Computed values

Crystal; Symmetry; Method; Result
RuBr2Cl2; Cmmm, #65; r2SCAN+rVV10; "DOS effective mass m_d* of the conduction band 3.5 m0; effective density of states for electrons at room temperature 1.6e+20 cm⁻³; energy offset of the next same-spin conduction band 0.03 eV; m_h 1.7 m0; hole density-of-states effective mass 4.1 m0; effective density of states at the valence band edge at room temperature 2.1e+20 cm⁻³"
Ir4Ge5; P-4c2, #116; r2SCAN shifted to the HSE06 gap; "long-wavelength refractive index 4.93; high-frequency relative permittivity 24.3; index of refraction at 589 nm 4.82; Δn(λ → ∞) 0.129; Δn at 589 nm 0.506; photon energy at which the direct absorption coefficient reaches 1 μm⁻¹ 0.49 eV"
C32H30Ag2N4O8; P-1, #2; r2SCAN+rVV10; "m_e* at 2° from c 0.76 m0; electron effective mass at 10° from the a axis 4.5 m0; effective electron mass at 9° to the b* axis 12 m0"
Ag2MnSe3; C2/c; r2SCAN meta-GGA; formation energy from the elements -0.33 eV atom⁻¹
AlCuNd; P-62m, #189; r2SCAN meta-GGA; worst-axis ρ_0λ 29.2 ×10⁻¹⁶ Ω m²
GaSc4TeSe2; P2/m, #10; r2SCAN meta-GGA; "average atomic basin volume of scandium from Bader analysis 12.0 Å³; average atomic basin volume of gallium from Bader analysis 31.1 Å³; average atomic basin volume of tellurium from Bader analysis 35.4 Å³; average atomic basin volume of selenium from Bader analysis 30.6 Å³"
Mo5W6Ta; Immm, #71; r2SCAN meta-GGA; "spectral reflectance R(λ) at 450 nm 55 %; spectral reflectance R(λ) at 550 nm 56 %; spectral reflectance R(λ) at 633 nm 58 %; spectral reflectance R(λ) at 650 nm 58 %"
AlInY2C; P4/mmm, #123; r2SCAN meta-GGA; "Al-site V_zz -5.69 ×10²¹ V/m²; asymmetry parameter of the electric field gradient at Al 0.00; absolute value of eQV_zz/h at the aluminum nucleus 20.2 MHz; highest NQR transition frequency for Al 6.05 MHz; C-site V_zz 1.57 ×10²¹ V/m²; asymmetry parameter of the electric field gradient at C 0.00"
Ga2InPt3; P21/m, #11; r2SCAN meta-GGA; cell volume per atom 17.4 Å³ per atom
DySCl; P21/c, #14; r2SCAN meta-GGA; "absolute value of eQV_zz/h at the chlorine nucleus 11.5 MHz; highest NQR transition frequency for Cl 6.27 MHz"
PtH2Cl6; C2/c, #15; r2SCAN+rVV10 shifted to the HSE06 gap; "refractive index at 589 nm nearly normal to the bc plane 2.05; refractive index n_b at 589 nm 2.12; refractive index (589 nm, 3° from c) 2.28"
Ga3Ni2Sr3; Cmcm, #63; r2SCAN meta-GGA; worst-axis ρ_0λ 77.0 ×10⁻¹⁶ Ω m²
Fe4YLa; F-43m, #216; r2SCAN + SOC; "orbital moment of La for a-axis magnetisation -0.016 μ_B; orbital moment of Y for a-axis magnetisation -0.004 μ_B; orbital moment of Fe for a-axis magnetisation 0.029 μ_B"
Rb2YbMgBi2; P-4m2; r2SCAN+rVV10; "Rb-site V_zz -1.01 ×10²¹ V/m²; asymmetry parameter of the electric field gradient at Rb 0.37; absolute value of eQV_zz/h at the rubidium nucleus 3.25 MHz; highest NQR transition frequency for Rb 1.66 MHz; Mg-site V_zz 0.75 ×10²¹ V/m²; asymmetry parameter of the electric field gradient at Mg 0.00"
SnCu2Tl2S4; Ibam, #72; r2SCAN + SOC; "spin splitting of the valence band 0.00 meV; linear-in-k valence-band spin-splitting parameter 0.00 eV Å; spin-splitting energy ΔE (CB) 0.00 meV; conduction-band spin-splitting coefficient α 0.00 eV Å"
MnCrAs; P-62m, #189; r2SCAN meta-GGA; formation energy from the elements -0.29 eV atom⁻¹